Calculated properties

vdW-DF-cx gives VMo4 (R-3m) (remark: doubtful: it includes the strain energy of another functional's geometry) a formation energy per atom of -0.09 eV atom⁻¹.